First-principles data

DFT-r2SCAN predicts that F on O's site next to a vacancy of O in monoclinic HfO2 (P21/c) (charge -1, on the O site with 4 Hf at 2.14 to 2.25 Å and the O site with 3 Hf at 2.04 to 2.14 Å) has an average Bader charge of 2 O atoms 3.9 Å from the defect center (higher-valued of 2 types at that distance) of -1.30 e, a Bader charge of one O atom 4.3 Å from the defect center of -1.30 e, a Bader charge of one O atom 4.5 Å from the defect center of -1.36 e and a Bader charge of one Hf atom 4.8 Å from the defect center of 2.62 e. r2SCAN on r2SCAN+rVV10 geometries gives a surface O atom (bonded to H and Si, and to Al of the adsorbate; 0.1 Å below the adsorbate-free surface's top heavy atom) beside the adsorbed product of the step O-AlMe(OiPr)* + H → O-Al(OiPr)(CH2)* + H2 (earlier: AlMe2(OiPr) monomer binds at O-H and loses Me as CH4) on (101)-oriented α-cristobalite SiO2 with a single-silanol surface concentration of 4.9 × 10¹⁴ cm⁻² (coverage = 0.61/nm2) (remark: the product may have lower forms) an atoms-in-molecules (AIM) charge on O in the ground state of -1.52 e and a Bader atomic charge q(O) in the core-hole final state, hole charge counted of -0.93 e. r2SCAN on r2SCAN+rVV10 geometries gives an O atom (in C13H17HfO; bonded to C and Hf; accepting an H bond from O) of the adsorbed product of the step O-H* + Hf(MeCp)2Me(OMe) → O-Hf(MeCp)2(OMe)* + CH4 on hydroxylated α-Al2O3(0001) surface with 15.3 bridging OH groups per nm² (coverage = 0.73/nm2) (remark: the product may have lower forms) an atoms-in-molecules (AIM) charge on O in the ground state of -1.24 e, a Bader atomic charge q(O) in the core-hole final state, hole charge counted of -0.72 e and an increase in the adsorbate's Bader electron population with the core hole (an overestimate of the charge transfer) of 0.15.